Calculated properties

orthorhombic ordered Sn0.5Ge0.25Si0.25 (space group Pmm2, no. 25) | WC | DOS within ~0.2 eV of EF: 0.057 states/eV per atom
LuO2 (space group P4/nmm) | DFT (PBEsol) | DOS within ~0.2 eV of EF: 0.329 states/eV per atom
tetragonal Co2HfPt2 (space group I4/mmm, no. 139) | r2SCAN+rVV10 | DOS within ~0.2 eV of EF: 0.616 states/eV per atom | electron spin polarization in an energy window around EF: -34.46 % | maximum site-projected spin moment: 1.933 Bohr magnetons
orthorhombic BaCoNiO5Sr (space group Pmmm, no. 47), -4.5% biaxial strain in the (100) plane | DFT (PBE) | DOS within ~0.2 eV of EF: 0.692 states/eV per atom | electron spin polarization in an energy window around EF: -71.13 % | maximum site-projected spin moment: 2.103 Bohr magnetons | strain energy: 33.33 meV/atom | average in-plane stress (σxx + σyy)/2 (tensile > 0): -9.028 GPa
Fe3Ni2 (space group P4/mmm) | DFT (PBE) (remark: doubtful) | DOS within ~0.2 eV of EF: 0.683 states/eV per atom | electron spin polarization in an energy window around EF: -37.85 %
orthorhombic Fe3Pt2Re3 (space group Amm2, no. 38), -4.5% uniaxial strain along [001], other dimensions held | DFT (PBE) | DOS within ~0.2 eV of EF: 0.734 states/eV per atom | electron spin polarization in an energy window around EF: 41.17 % | maximum site-projected spin moment: 1.857 Bohr magnetons
orthorhombic CsNO (space group Amm2, no. 38) | r2SCAN+D4 | DOS within ~0.2 eV of EF: 1.384 states/eV per atom | average band velocity magnitude at EF: 1.774 10⁵ m/s
A15-type GeV3, -4.5% biaxial strain in the (001) plane, other dimensions held | DFT-LDA | DOS within ~0.2 eV of EF: 1.112 states/eV per atom | strain energy: 79.35 meV/atom | average in-plane stress (σxx + σyy)/2 (tensile > 0): -26.48 GPa
BiVSe4 (space group P-6m2), +1.5% shear strain between [11-20] and [0001] | PBE+D3(BJ) | DOS within ~0.2 eV of EF: 0.527 states/eV per atom | electron spin polarization in an energy window around EF: -8.03 % | maximum site-projected spin moment: 0.992 Bohr magnetons | strain energy: -0.005 meV/atom | σ_shear: -0.015 GPa
trigonal As2C2HfTa3 (space group P3m1, no. 156) | DFT (PBE) | DOS within ~0.2 eV of EF: 0.798 states/eV per atom
rhombohedral ordered Ta0.4Nb0.6C (space group R-3m, no. 166) | DFT (PBEsol) | DOS within ~0.2 eV of EF: 0.361 states/eV per atom
monoclinic ordered In0.5Ga0.5Sb (space group Cm, no. 8) | r2SCAN meta-GGA | DOS within ~0.2 eV of EF: 0.376 states/eV per atom | average band velocity magnitude at EF: 9.506 10⁵ m/s
orthorhombic CaCuOSe (space group Cmcm, no. 63) | DFT (PBEsol) | DOS within ~0.2 eV of EF: 0.406 states/eV per atom
CrB-type calcium monosilicide, -1% uniaxial strain along [010] | r2SCAN meta-GGA | DOS within ~0.2 eV of EF: 0.369 states/eV per atom | average band velocity magnitude at EF: 3.940 10⁵ m/s
trigonal CoNiRuSi6 (space group P3m1, no. 156), +1.5% biaxial strain in the (0001) plane | DFT (PBE) | DOS within ~0.2 eV of EF: 0.383 states/eV per atom | average in-plane stress (σxx + σyy)/2 (tensile > 0): 3.473 GPa
cubic CFe2Ti (space group Fm-3m, no. 225) | DFT (PBEsol) (remark: doubtful) | DOS within ~0.2 eV of EF: 0.082 states/eV per atom
tetragonal Co3Mn3Pt2 (space group P4mm, no. 99) | rVV10 (remark: not the ground state) | DOS within ~0.2 eV of EF: 1.165 states/eV per atom | electron spin polarization in an energy window around EF: -28.26 % | maximum site-projected spin moment: 3.362 Bohr magnetons
tetragonal Ag2CaHfSn4 (space group P4/mmm, no. 123), -1.5% uniaxial strain along [110], other dimensions held | DFT (PBE) | DOS within ~0.2 eV of EF: 0.412 states/eV per atom | strain energy: 1.889 meV/atom | σ_uniaxial (tensile > 0): -1.730 GPa
tetragonal MoN2Ru2Zr (space group P4mm, no. 99) | DFT (PBE) | DOS within ~0.2 eV of EF: 0.831 states/eV per atom
monoclinic Se4SnZr (space group P2/m, no. 10) | DFT-LDA | DOS within ~0.2 eV of EF: 0.282 states/eV per atom | Voigt–Reuss–Hill shear modulus: 17.70 GPa | polycrystalline Young's modulus (Hill): 46.00 GPa
B5N2Sb3 (space group Imm2) | DFT (PBE) | DOS within ~0.2 eV of EF: 0.108 states/eV per atom
cubic BaFeO3 | DFT (PBEsol) | DOS within ~0.2 eV of EF: 0.231 states/eV per atom | electron spin polarization in an energy window around EF: -22.74 % | maximum site-projected spin moment: 2.798 Bohr magnetons
hexagonal molybdenum mononitride (MoN) (space group P63/mmc, no. 194), +3% biaxial strain in the (0001) plane | AM05 | DOS within ~0.2 eV of EF: 0.432 states/eV per atom
NiAs-type MnSb (space group P63/mmc) | AM05 | DOS within ~0.2 eV of EF: 0.758 states/eV per atom | average band velocity magnitude at EF: 3.048 10⁵ m/s | electron spin polarization in an energy window around EF: -27.15 % | maximum site-projected spin moment: 2.874 Bohr magnetons [experiment: ordered moment 3.3 μB (NiAs type, powder, for Mn, 293 K, magnetic form factor extrapolated to zero scattering vector, neutron diffraction)]
WMo3N2 (space group Imm2), +3% biaxial strain in the (001) plane, other dimensions held | DFT (PBE) | DOS within ~0.2 eV of EF: 0.612 states/eV per atom | strain energy: 47.42 meV/atom | average in-plane stress (σxx + σyy)/2 (tensile > 0): 18.95 GPa
TiN (space group Fm-3m), on the lattice of ZrN | BLYP | DOS within ~0.2 eV of EF: 0.671 states/eV per atom | average band velocity magnitude at EF: 4.838 10⁵ m/s
AlB2-type ZrB2 (space group P6/mmm), +3.6% uniaxial strain along [11-20], other dimensions held | DFT (PBE) | DOS within ~0.2 eV of EF: 0.109 states/eV per atom | strain energy: 21.27 meV/atom | σ_uniaxial (tensile > 0): 17.95 GPa
NbP (space group Fm-3m) | DFT (PBE) (remark: doubtful) | DOS within ~0.2 eV of EF: 0.751 states/eV per atom | average band velocity magnitude at EF: 6.690 10⁵ m/s
tetragonal Al2NiRu (space group P4/mmm, no. 123), +1.6% biaxial strain in the (001) plane | PBEsol+SOC | DOS within ~0.2 eV of EF: 0.350 states/eV per atom | average band velocity magnitude at EF: 5.236 10⁵ m/s
orthorhombic Pd3Sn (space group Pmmn, no. 59) | revPBE | DOS within ~0.2 eV of EF: 0.376 states/eV per atom
B2 InY (space group Pm-3m, no. 221), on the lattice of MgY | r2SCAN meta-GGA | DOS within ~0.2 eV of EF: 0.530 states/eV per atom | average band velocity magnitude at EF: 5.036 10⁵ m/s
monoclinic ordered W0.4Mo0.6 (space group C2/m, no. 12), +0.75% uniaxial strain along [100] | DFT (PBEsol) | DOS within ~0.2 eV of EF: 0.546 states/eV per atom | strain energy: 1.044 meV/atom | σ_uniaxial (tensile > 0): 2.962 GPa